Relaxed structures from a DFT study of F on O's site next to Sc on Hf's site in HfO2 (P21/c); on the O site with 3 Hf at a mean 2.08 Å

They can include metastable forms, forms that only their symmetry keeps from distorting, and reference structures, such as a clean host or a free molecule. Many lattices were held, and may come from another functional. Learned potentials proposed many of the starting structures, and made any amorphous part.

A supercell with the defect (1 F, 47 Hf, 95 O and 1 Sc atoms, charge +1, net moment 1 μB), relaxed in HSE06:
144
Lattice="-4.2489 10.3633 -5.2169 4.2489 10.3633 5.2169 11.0918 -5.1816 -5.2374" pbc="T T T"
Sc 7.548 5.364 -8.874
O 6.105 6.537 -7.923
O 6.621 3.836 -7.718
O 6.663 9.031 -7.733
O 8.498 6.088 -7.082
O 8.493 11.236 -7.056
O 8.475 0.863 -7.033
O 3.352 6.042 -7.032
Hf 5.097 10.143 -6.759
Hf 5.07 4.967 -6.743
Hf 7.288 2.371 -6.32
Hf 7.31 7.543 -6.319
Hf 2.214 7.564 -6.326
O 9.023 3.474 -6.102
O 9.035 -1.722 -6.041
O 3.899 3.465 -6.011
O 3.919 8.64 -6.035
O -1.208 8.677 -5.974
O 9.02 8.656 -6.018
O 10.853 1.256 -5.359
O 10.906 -3.886 -5.348
O 5.738 1.255 -5.34
O 0.63 6.447 -5.341
O 5.74 6.431 -5.326
O 10.859 6.444 -5.339
O 0.619 11.631 -5.331
O 5.735 11.62 -5.348
O 10.87 11.61 -5.341
O 6.216 3.919 -5.108
O 1.12 9.111 -5.118
O 6.216 9.106 -5.114
O 8.054 1.732 -4.442
O 2.935 6.898 -4.427
O 8.058 6.885 -4.44
F -2.103 12.006 -4.405
O 2.926 12.088 -4.422
O 8.047 12.067 -4.444
Hf 9.772 2.802 -4.156
Hf -0.382 7.904 -4.176
Hf 9.75 13.167 -4.155
Hf 9.768 -2.377 -4.149
Hf 4.655 2.797 -4.142
Hf 4.661 7.983 -4.142
Hf 9.758 7.995 -4.145
Hf -0.359 13.223 -4.122
Hf 4.655 13.171 -4.147
Hf 6.885 0.217 -3.71
Hf 11.995 0.208 -3.711
Hf 1.789 5.386 -3.698
Hf 6.872 5.395 -3.7
Hf 11.997 5.395 -3.691
Hf 1.77 10.574 -3.698
Hf 6.869 10.578 -3.705
Hf 11.981 10.577 -3.702
Hf 6.873 15.759 -3.71
O 8.601 -0.865 -3.43
O 3.473 4.287 -3.388
O 8.596 4.308 -3.44
O -1.707 9.436 -3.412
O 3.469 9.483 -3.415
O 8.582 9.484 -3.411
O 3.478 14.682 -3.413
O 8.583 14.671 -3.42
O 5.315 1.329 -2.731
O 10.43 1.336 -2.75
O 0.217 6.493 -2.73
O 5.301 6.509 -2.721
O 10.429 6.518 -2.735
O 0.164 11.69 -2.738
O 5.3 11.692 -2.735
O 10.421 11.697 -2.735
O 5.309 16.883 -2.733
O 5.791 -1.331 -2.511
O 0.673 3.836 -2.509
O 5.783 3.843 -2.491
O 10.897 3.845 -2.518
O 0.614 9.032 -2.523
O 5.778 9.024 -2.502
O 10.903 9.035 -2.514
O 0.689 14.21 -2.5
O 5.784 14.205 -2.51
O 2.499 0.89 -1.791
O 7.625 0.87 -1.825
O 2.506 6.047 -1.809
O 7.62 6.057 -1.822
O 12.739 6.056 -1.819
O 2.483 11.225 -1.812
O 7.616 11.241 -1.825
O 2.51 16.441 -1.79
Hf 4.224 -0.204 -1.538
Hf -0.906 4.969 -1.526
Hf 4.218 4.962 -1.52
Hf 9.336 4.969 -1.545
Hf 4.219 10.146 -1.531
Hf 9.329 10.147 -1.54
Hf -0.893 10.199 -1.479
Hf -0.895 15.326 -1.516
Hf 4.226 15.328 -1.545
Hf 1.292 2.404 -1.15
Hf 6.46 2.367 -1.101
Hf 11.553 2.373 -1.104
Hf 1.327 7.557 -1.085
Hf 6.442 7.557 -1.091
Hf 11.557 7.558 -1.097
Hf 1.338 12.741 -1.07
Hf 6.441 12.734 -1.092
Hf 1.313 17.949 -1.061
O 3.033 3.445 -0.752
O 8.158 3.464 -0.814
O 13.251 3.467 -0.821
O 3.032 8.649 -0.801
O 8.154 8.653 -0.803
O 3.046 13.825 -0.813
O 4.88 6.439 -0.111
O 9.989 6.44 -0.129
O 4.871 11.622 -0.123
O 0.268 3.915 0.11
O 5.366 3.94 0.123
O 10.464 3.925 0.096
O 0.234 9.114 0.112
O 5.346 9.11 0.112
O 10.472 9.109 0.097
O 0.245 14.285 0.115
O 5.352 14.299 0.102
O 0.192 19.455 0.1
O 2.075 6.89 0.788
O 7.191 6.913 0.796
O 12.3 6.901 0.784
O 2.073 12.086 0.801
O 7.182 12.075 0.795
O 2.073 17.312 0.847
Hf 3.785 7.99 1.083
Hf 8.911 7.995 1.071
Hf 3.786 13.173 1.064
Hf 6.028 5.436 1.538
Hf 6.008 10.576 1.523
O 2.607 4.255 1.821
O 2.618 9.49 1.821
O 7.72 9.488 1.82
O 2.624 14.693 1.794
O 4.443 6.521 2.501
O 4.445 11.705 2.486
O 4.928 9.037 2.728
Hf 3.362 10.145 3.71
